DFT results

We ran GGA-PBEsol on the neutral point defect V<sub>Co</sub> in LuCoH<sub>3</sub> (space group Cmcm, No. 63) (supercell of 30 atoms) and found that its DOS within ~0.4 eV of E<sub>F</sub> is 0.271 states/eV per atom, its spin polarization near the Fermi level is 2.56 %, its total spin moment per cell is 0.810 μB and its maximum local spin moment is 0.317 μB.